DFT results

PBEsol predicts that Cl substituting for F in BaSrAg2Te2F2 (P4mm) (1 in 8) has a substitution energy E_sub of 2.57 eV. PBEsol predicts that V substituting for Cr (site 1 of 2) in AgBiCr2O8 (I-4) (1 in 8) has a substitution energy E_sub of -0.54 eV. WC gives Au substituting for Co in CoPd3Si4 (Pm) (1 in 4) (remark: doubtful: it includes the strain energy of another functional's geometry) a substitution energy E_sub of 1.49 eV. r2SCAN predicts that an iridium atom occupying an aluminum lattice site (IrAl) in aluminum boride (AlB2) (P6/mmm) (1 in 24) (remark: doubtful) has a substitution energy E_sub of 0.91 eV. r2SCAN gives an aluminum atom occupying a tin lattice site (AlSn) in tin mercury selenide (SnHg3Se4) (I-42m) (1 in 4) a substitution energy E_sub of -1.25 eV. HSE06 predicts that a chromium atom occupying a manganese lattice site (CrMn) in manganese platinum selenide (MnPtSe4) (C2/m) (1 in 6) (remark: not the ground state; doubtful: it includes the strain energy of another functional's geometry) has a substitution energy E_sub of -0.47 eV. r2SCAN gives an antimony atom occupying a tellurium lattice site (SbTe) in Ge4S2SeTe (Cc) (1 in 4) (remark: doubtful: it includes the strain energy of another functional's geometry) a substitution energy E_sub of 1.02 eV. LDA gives Li substituting for Si in β-Si3N4 (P63/m) (1 in 18) (remark: doubtful: it includes the strain energy of another functional's geometry) a substitution energy E_sub of 7.68 eV. HSE06 predicts that Mn substituting for Co (next to 5 Si and 3 V) in VCo2Si3 (R3m) (1 in 8) has a substitution energy E_sub of 2.59 eV. SevenNet-0 (machine-learned potential) gives As substituting for Si in Co2AlSi (Fm-3m) (1 in 8) a substitution energy E_sub of 1.32 eV. MS-PBEl gives a chlorine atom occupying an oxygen lattice site (ClO) (site 2 of 4) in strontium calcium ruthenium oxide (SrCaRu2O6) (Amm2) (1 in 18) (remark: doubtful: it includes the strain energy of another functional's geometry) a substitution energy E_sub of 2.68 eV. r2SCAN+D3(BJ)-ATM predicts that a chlorine atom occupying a selenium lattice site (ClSe) (site 1 of 3) in YBaBSe4 (P2_1/m) (1 in 16) has a substitution energy E_sub of -0.38 eV. HSE06 predicts that In substituting for Zn (site 1 of 3) in Mg2Zn3Se2Te3 (Cm) (1 in 9) has a substitution energy E_sub of 1.53 eV. vdW-DF-cx predicts that a gallium atom occupying a cadmium lattice site (GaCd) (site 3 of 8) in Cd4SSe3 (P3m1) (1 in 24) (remark: doubtful: it includes the strain energy of another functional's geometry) has a substitution energy E_sub of 0.66 eV. PET-MAD-S 1.6 (machine-learned potential) gives Na substituting for Au in A15 V3Au (Pm-3n) (1 in 8) a substitution energy E_sub of 4.22 eV. PBEsol gives a hafnium atom occupying a titanium lattice site (HfTi) in titanium rhodium nickel boride (Ti2Rh4Ni2B) (I4/mmm) (1 in 8) a substitution energy E_sub of -0.61 eV. PBEsol gives In substituting for Ge in K3H2GeNO3 (P-1) (1 in 4) a substitution energy E_sub of 3.98 eV. HSE06 gives a bismuth atom occupying a cadmium lattice site (BiCd) (site 2 of 2) in Cd2GeSiP4 (I-4) (1 in 10) a substitution energy E_sub of 2.71 eV. MACE-MPA-0 (machine-learned potential) predicts that V substituting for Ta in TaNb3Mo (P-1) (1 in 6) has a substitution energy E_sub of 0.21 eV. LDA gives Re substituting for In (site 2 of 2) in gamma-InSe (R3m) (1 in 14) (remark: doubtful: it includes the strain energy of another functional's geometry) a substitution energy E_sub of 4.09 eV. PBEsol predicts that a bromine atom occupying a selenium lattice site (BrSe) (site 2 of 5) in Cd8S3Se5 (P3m1) (1 in 15) has a substitution energy E_sub of 0.44 eV. r2SCAN+SOC gives Sn substituting for Mg in MgAg4Al2 (R-3m) (1 in 4) (remark: doubtful: it includes the strain energy of another functional's geometry) a substitution energy E_sub of 1.53 eV. PET-OMat-S (machine-learned potential) predicts that a cadmium atom occupying an indium lattice site (CdIn) (site 3 of 3) in indium aluminum arsenide (In5Al2As7) (I-4m2) (1 in 10) has a substitution energy E_sub of 0.68 eV. PBEsol gives a cadmium atom occupying a magnesium lattice site (CdMg) in BaSr2Mg intermetallic (C2/m) (1 in 8) a substitution energy E_sub of -0.51 eV. optB88-vdW predicts that Sb substituting for Se in Pb2Sn2SeTe3 (P1) (1 in 4) (remark: doubtful: it includes the strain energy of another functional's geometry) has a substitution energy E_sub of 1.40 eV. HSE06 gives a titanium atom occupying a scandium lattice site (TiSc) in potassium scandium chloride (K3ScCl6) (R-3) (1 in 4) a substitution energy E_sub of 1.90 eV. SevenNet-0 (machine-learned potential) gives a chlorine atom occupying a selenium lattice site (ClSe) in HfGeSe (P4/nmm) (1 in 16) a substitution energy E_sub of 0.22 eV. PET-OMat-S (machine-learned potential) gives a titanium atom occupying a niobium lattice site (TiNb) (next to 1 As and 5 P) in Nb2AsP (Pc) (1 in 16) a substitution energy E_sub of -0.23 eV. HSE06 gives Ga substituting for In in CuInBrI3 (P1) (1 in 5) (remark: doubtful: it includes the strain energy of another functional's geometry) a substitution energy E_sub of 0.02 eV. PBEsol predicts that Ge substituting for Rh in B2 RhAl (Pm-3m) (1 in 32) (remark: doubtful) has a substitution energy E_sub of 3.48 eV. PBEsol gives a manganese atom occupying an iron lattice site (MnFe) in FeRhNi6 intermetallic (P4/mmm) (1 in 4) a substitution energy E_sub of 0.01 eV. PET-OMat-S (machine-learned potential) predicts that Ge substituting for C (site 3 of 7) in Hf4Nb2TiC7 (Imm2) (1 in 14) has a substitution energy E_sub of 2.73 eV.